Calculated properties

optB88-vdW//rev-vdW-DF2 run on the reaction SiH4* → SiH3* + H* on Si-terminated tetragonal WSi2(112) precovered with 16.9 F per nm², 1.24 nm² cell (remark: the same calculation in rev-vdW-DF2 missed its lab check on clean surfaces' barriers; the surface itself rearranges; the layer has a lower arrangement that the search missed; the layer rearranges into a higher form than its reference, and a lower one may exist; may include a further rebuilding of the surface) finished: transition-state energy relative to the adsorbed reactant = 1.80 eV
LAK on r2SCAN geometries run on amorphous indium gallium zinc oxide with an atomic ratio of In:Ga:Zn = 4:1:1, O atom (bonded to 1 In, 1 Ga and 1 Zn; to 2 In and 1 Ga without the defect; 2.21 Å from the defect) at an O vacancy holding one H (charge +1; as H on metal; the missing O was bonded to 2 In, 1 Ga and 1 Zn; nearest metals Ga at 1.6 Å, Zn at 2.1 Å, In at 2.4 Å, In at 2.5 Å and Ga at 3.2 Å) (remark: such values missed their lab check; a learned potential made the glass) finished: ¹⁷O quadrupole coupling C_Q (eQV_zz/h) = -4.54 MHz
r²SCAN run on ZrSiO4 in I4_1/amd, #141, titanium on the silicon site (Ti_Si) (remark: this charge state isn't settled) finished: d_min(Ti–O), q = -1 = 1.84 Å, Ti off-site displacement, q = -1 = 0.00 Å
HSE06 run on zinc-blende GaAs, tin-vacancy pair (Sn_Ga–V_As), charge +1, spin 1/2, about Cs symmetry, nucleus: As with 4 Ga at 2.44 to 2.48 Å, 2.48 Å from the atom with the most spin, mean of 2 alike (remark: this charge is never the stable one; the isotropic part lacks core polarization; in a test radical the isotropic part was over 25% off the all-electron value) finished: smallest-magnitude principal value of the ⁷⁵As hyperfine tensor = 99.9 MHz, intermediate-magnitude principal value of the ⁷⁵As hyperfine tensor = 104 MHz, principal HFCC A(⁷⁵As), greatest in magnitude = 153 MHz
ωB97M-V//ωB97X-D3(BJ) run on metathesis reaction TiF4 + BBr3 → TiBrF3 + BBr2F in the gas phase (remark: not checked against measurements) finished: enthalpy of reaction at 298 K = -40.1 kJ/mol, reaction free energy ΔG at 100 °C and 1 bar = -47.7 kJ/mol, reaction free energy ΔG at 200 °C and 1 bar = -49.7 kJ/mol, reaction free energy ΔG at 300 °C and 1 bar = -51.6 kJ/mol, reaction free energy ΔG at 400 °C and 1 bar = -53.5 kJ/mol
r2SCAN+rVV10//rev-vdW-DF2 run on reaction Ni(CH2CHCH2)(Cp)* → Ni(Cp)* + CH2CHCH2* on Ni/Si-terminated NiSi(111) precovered with 1.7 CH2CHCH2 per nm², periodic surface cell of 1.16 square nanometres (remark: the same calculation in rev-vdW-DF2 missed its lab check on clean surfaces' barriers; only an estimate, as no saddle converged) finished: transition-state energy relative to the adsorbed reactant = 0.46 eV, apparent activation barrier, referenced to the gas-phase reactant = -1.57 eV
harmonic transition-state theory on optB88-vdW//rev-vdW-DF2 run on Ir(acac)3* -> Ir(CH3C(O)CC(CH3)O)(acac)2* + H* on Ir(211), CH3 precoverage 5.5 per nm², 1.82 nm² cell, acac: acetylacetonate (remark: the same calculation in rev-vdW-DF2 missed its lab check on clean surfaces' barriers; may be too fast, as any rise to the separated fragments isn't counted) finished: 200 °C forward rate constant, log10(k/s⁻¹) = 4.3, 300 °C forward rate constant, log10(k/s⁻¹) = 5.9, 400 °C forward rate constant, log10(k/s⁻¹) = 7.0
RPBE on r2SCAN geometries run on ZrB2 in P6/mmm, Mg on Zr's site (remark: not checked against measurements; may not be converged with the cell's size) finished: dissolution energy of Mg with elemental bulk Mg and Zr as reference states = 2.71 eV
PBEsol on HSE06 geometries run on monoclinic HfO2 in P21/c, Ta on Hf's site next to Zr on Hf's site, charge -1, spin 1, about C1 symmetry, nucleus: Ta with 7 O at 2.10 to 2.26 Å, part of the defect and with the most spin (remark: transition-metal guests' couplings missed their lab check; much of the isotropic part may be the PAW potential's error; the PAW potential made test molecules' isotropic parts too large; the orbital term is left out, and may be large; the isotropic part lacks core polarization) finished: ¹⁸¹Ta isotropic hyperfine constant a = -232 MHz
r²SCAN run on amorphous In-Ga oxide (In:Ga = 1:5), O atom (bonded to 1 In and 3 Ga; to 1 In and 2 Ga without the defect; 2.87 Å from the defect) at interstitial H (charge -1; as H on metal; nearest metals Ga at 1.5 Å, Ga at 2.6 Å, Ga at 2.7 Å, In at 2.8 Å and Ga at 3.1 Å) (remark: not checked against measurements; a learned potential made the glass; usually not the lowest form at this charge; includes a lasting rearrangement of the glass; without the cell's charged background, about 0.2 eV higher per unit of positive charge; with the core hole its sign may differ) finished: initial-state ΔBE(O 1s) vs. the O mean in the defect-free film = 0.12 eV, O 1s binding energy shift without final-state effects, relative to the same atom in the absence of the defect = 0.17 eV
r²SCAN run on Ti on Sc sites at the coincidence-matched interface of Si-terminated 3C-SiC(111) with Al3Sc(111), solute on the most open Sc site, one per 1.16 nm², 4:13 cell match, 13.9° rotation, SiC strain 4.1% and 4.1% (remark: not checked against measurements; an idealized interface, with no sites tried inside the SiC) finished: energy change on moving the solute from a substitutional site in bulk Al3Sc to the segregation site = 0.10 eV
HSE06 ΔSCF on r2SCAN geometries run on amorphous indium gallium zinc oxide with an atomic ratio of In:Ga:Zn = 2:1:2, Zn atom (neighbours O at 1.89, 2.04 and 2.08 Å; H at 1.64 Å; nearest metal In at 2.79 Å; 1.64 Å from the defect) at interstitial H (charge -1; as H on metal; nearest metals Zn at 1.6 Å, In at 2.1 Å, In at 2.6 Å, In at 3.0 Å and In at 3.4 Å) (remark: not checked against measurements; a learned potential made the glass; usually not the lowest form at this charge; without the cell's charged background, about 0.2 eV higher per unit of positive charge) finished: Zn 2p BE shift vs. mean Zn BE of the defect-free film = -0.06 eV
optB86b-vdW run on a bilayer of GaSe-type Ga2SSe (Se-Ga-Ga-S from the bottom) on PtSe2 in AbC AccA stacking, sites lettered from the bottom, anions in capitals, strained to a common lattice (remark: not checked against measurements; sensitive to the choice of valence shells) finished: interlayer spacing d (between the facing atomic planes) = 3.077 Å
PBEsol on r2SCAN geometries run on TiSi in Pnma, #62, calcium diffusion via vacancies, substituting for Si, with an Si vacancy partner, cell setting b < c < a (remark: not checked against measurements; the host rearranges differently round the pair and the lone vacancy; in the lowest pair an atom of Ti has filled the Si vacancy and left its own site empty) finished: impurity–vacancy binding energy (positive if attractive) = 1.71 eV
r2SCAN with HSE06 band edges run on rutile GeO2, palladium interstitial (Pd_i) (remark: a lower state may be missing; an unsure finite-size correction) finished: zero-phonon energy for electron capture at a centre of charge +3 = 2.03 eV, dFC (electron capture, initial charge state +3) = 1.18 eV, avg. phonon energy (e⁻ capture at q = +3) = 70 meV, Huang–Rhys factor (lower bound) for electron capture in the +3 charge state = 16.8, classical NMP barrier (e⁻ capture, initial charge state +3) = 0.16 eV, emission bandwidth at 300 K for electron capture by a center of charge +3 = 0.72 eV
r2SCAN+rVV10 on r2SCAN geometries run on interstitially incorporated Rh in amorphous ZrSiO4, charge state +2, EF at midgap, averaged over the lowest-energy site of each cell (remark: not checked against measurements; a learned potential made the glass) finished: solution energy referenced to bulk Rh = 2.20 eV, formation energy with μ_Rh set to the energy of an isolated Rh atom = -3.59 eV